compound  space group  system  functional  remark  result
NiW0.875Mo0.125O4  P2/c  random alloy  hybrid DFT (HSE06)  -  computed band gap 3.72 eV
diindium pentatelluride(II)  -  (001) surface plane, Te termination above Te and In  r²SCAN+rVV10  -  surface energy γ 0.16 J/m²
BaIn$_2$O$_4$  P2$_1$/m  Ba antisite on the In site, reduced coordinates (0.35, 0.25, 0.87), position 2e  r²SCAN with HSE06 band edges  -  0–0 transition energy for electron capture starting from charge state 0 2.53 eV; relaxation energy E$_{rel}$ (electron capture, initial charge 0) 0.74 eV; average phonon energy ⟨ħω⟩ for electron trapping at a defect of charge 0 44 meV; Huang–Rhys factor S (lower bound, electron capture, q = 0) 16.7; classical barrier for electron capture by multiphonon emission at a center of charge 0 1.09 eV; peak emission energy E$_{em}$ for electron capture at charge 0 (if radiative) 1.79 eV
BeHg$_3$S$_4$ (110)  I$\bar{4}$2m  HgBeS$_2$ termination above S, from the bulk band edges  hybrid DFT (HSE06)  -  electron affinity χ 4.90 eV
Cu$_{0.746}$Au$_{0.254}$  Fm$\bar{3}$m  substitutionally disordered alloy  DFT (r2SCAN)  -  mean atomic volume 13.1 Å³ per atom
FeGe$_3$Pr  I4mm  neutral Fe vacancy, Fe-rich  DFT (r2SCAN)  -  unrelaxed defect formation energy 1.12 eV; change in the non-4f part of the net moment -1.4 μB
HgC$_4$N$_3$H$_5$Cl$_2$ (011)  P2$_1$/m  H (out of NH$_2$) termination above HCl (out of HCl$_2$), 2 C (out of C$_3$N), HgCNH (out of HgC$_2$N$_2$H$_2$), CN (out of C$_3$N), 2 Cl (out of HCl$_2$), NH (out of NH$_2$) and H, from the bulk band edges  r²SCAN+rVV10  -  ionization energy 5.87 eV
O$_2$RbY (10$\bar{1}$4)  R$\bar{3}$m  O termination above RbY  DFT (r2SCAN)  -  offset of occupied surface levels above the VB edge 0.25 eV; direction-averaged surface stress (tensile positive) 1.1 N/m
FeHfSi (001)  Pnma  Hf termination above Si  DFT (r2SCAN)  -  surface energy γ 2.64 J/m²
hafnon (hafnium silicate)  -  Hf vacancy  hybrid DFT (HSE06)  -  metastable charge-state transition level (0/-) referenced to the VBM 1.98 eV; metastable charge-state transition level (0/-) under the CBM 5.27 eV; metastable charge-state transition level (-/2-) referenced to the VBM 1.55 eV; metastable charge-state transition level (-/2-) under the CBM 5.69 eV; metastable charge-state transition level (2-/3-) referenced to the VBM 2.33 eV; metastable charge-state transition level (2-/3-) under the CBM 4.91 eV
CrNb$_2$Te$_6$  P$\bar{1}$  -  r²SCAN+rVV10  -  layer exfoliation energy 22.2 meV/Å^2; energy per atom required to isolate a layer from the bulk 88 meV/atom; exfoliation energy from a more stable stacking 23.0 meV/Å^2; single-layer electronic density of states at the Fermi energy 0.30 per eV per atom; work function of the layer 5.01 eV
Ba3BiO6  P21/c  (010) surface, ending in O over O and BaO  DFT (r2SCAN)  -  workfunction 5.33 eV
Ag2Zr(SeO3)2F2  Cmce  (010) surface, ending in AgO over Se, from the bulk band edges  DFT (r2SCAN)  -  electron affinity χ 2.57 eV
BaFPZn  P4/nmm  F antisite on the P site, optimal growth conditions for forming the defect  r²SCAN with HSE06 band edges  further charges may be stable  ΔH$_f$ (E$_F$ = E$_{VBM}$ + E$_g$/2) 1.60 eV
Mo$_5$Si$_2$Ti (001)  P$\bar{4}$m2  half a layer of Ti termination above Mo$_2$Si  DFT (r2SCAN)  -  displacement of surface titanium atoms away from the middle of the slab -0.06 angstrom
AlNOZn  Pmc2$_1$  Zn vacancy, chemical potentials set by the host's decomposition products  r²SCAN with HSE06 band edges  -  ΔH$_f$ (E$_F$ = E$_{VBM}$ + E$_g$/2) 3.92 eV